First-principles data

Al2NP (#166) | PBE | density of states within about 0.4 eV of the Fermi level 0.189 states/eV per atom
Cu3Au-type Cu3Pd | PBE | density of states within about 0.4 eV of the Fermi level 0.359 states/eV per atom | Drude plasma energy (mean over directions) 6.844 eV | resistivity times mean free path, ρλ (mean over directions) 8.216 10⁻¹⁶ Ω m² | energy of mixing from Pd and Cu in the Fm-3m structure -99.22 meV/atom
IrSeTe (#146), P dopant on a Te site (P_Te) (site 2 of 2), 1 in 8 | PBE | density of states within about 0.4 eV of the Fermi level 0.606 states/eV per atom
Ti2CO (#166), Hf dopant on a Ti site (Hf_Ti), 25% Hf | PBEsol | density of states within about 0.4 eV of the Fermi level 0.372 states/eV per atom
intermetallic Zr3Sn (#225) | PBEsol | density of states within about 0.4 eV of the Fermi level 1.181 states/eV per atom
ordered Ta0.5Nb0.5Co2 (#216) | PBEsol | density of states within about 0.4 eV of the Fermi level 1.452 states/eV per atom | spin polarisation near the Fermi level -5.15 %
NaAgSc2Te2Se2 (#123), Zn dopant on an Ag site (Zn_Ag), 1 in 4 | optB86b-vdW | density of states within about 0.4 eV of the Fermi level 0.278 states/eV per atom
vanadium niobium selenide VNbSe4 (#187), Mo dopant on a Nb site (Mo_Nb), 1 in 4 | PBE+D3(BJ) | density of states within about 0.4 eV of the Fermi level 0.544 states/eV per atom | spin polarisation near the Fermi level -17.01 % | net spin moment of the cell 3.561 μB | largest spin moment on one atom 0.827 μB
WGeSi (#107) | PBEsol (remark: doubtful: the average over energy may be far from the value at the Fermi level itself, and can even change the other way) | density of states within about 0.4 eV of the Fermi level 0.195 states/eV per atom
A15 Nb3Ge (#223) | PBEsol (remark: doubtful) | density of states within about 0.4 eV of the Fermi level 1.032 states/eV per atom
HfZrGe2S2 (#99) | revPBE (remark: doubtful) | density of states within about 0.4 eV of the Fermi level 0.193 states/eV per atom
Nb4V2C3N3 (#12) | PBEsol | density of states within about 0.4 eV of the Fermi level 0.520 states/eV per atom
intermetallic ScHfCu2 (#123) | PBEsol | density of states within about 0.4 eV of the Fermi level 0.984 states/eV per atom
tungsten rhenium oxide WRe2O9 (#123) | RPBE | density of states within about 0.4 eV of the Fermi level 0.159 states/eV per atom
TaWO4 (Pmmm) | r2SCAN | density of states within about 0.4 eV of the Fermi level 0.389 states/eV per atom
hafnium niobium titanium oxide HfNbTi2O8 (#1), neutral Nb-on-Ti antisite (Nb_Ti) (site 1 of 2), 36-atom cell | r2SCAN (remark: doubtful) | density of states within about 0.4 eV of the Fermi level 0.227 states/eV per atom
α-NaHg | revPBE+D3(BJ) | density of states within about 0.4 eV of the Fermi level 0.403 states/eV per atom
Na2Ti2Sb2O (#139), Mg dopant on a Na site (Mg_Na), 1 in 10 | r2SCAN+rVV10 | density of states within about 0.4 eV of the Fermi level 0.441 states/eV per atom
intermetallic Co4Cu3 (#156), Ni dopant on a Cu site (Ni_Cu) (site 5 of 6), 16.7% Ni | optB86b-vdW | density of states within about 0.4 eV of the Fermi level 0.886 states/eV per atom | spin polarisation near the Fermi level -51.68 % | net spin moment of the cell 12.75 μB | largest spin moment on one atom 1.589 μB
molybdenum aluminum silicide Mo6AlSi (#200) | PBE | density of states within about 0.4 eV of the Fermi level 0.482 states/eV per atom
Cu5PdP2As2 (#42) | PBEsol | density of states within about 0.4 eV of the Fermi level 0.521 states/eV per atom | energy of mixing from Cu3PAs and Pd3PAs in the Pmm2 structure 22.59 meV/atom
ordered Sn0.5Ge0.5 (#156) | rev-vdW-DF2 | density of states within about 0.4 eV of the Fermi level 0.151 states/eV per atom
MoWReS6 (Cm) | LDA (remark: doubtful) | density of states within about 0.4 eV of the Fermi level 0.405 states/eV per atom
platinum indium phosphide Pt5InP (#123), Ge dopant on a P site (Ge_P), 1 in 4 | PBE | density of states within about 0.4 eV of the Fermi level 0.256 states/eV per atom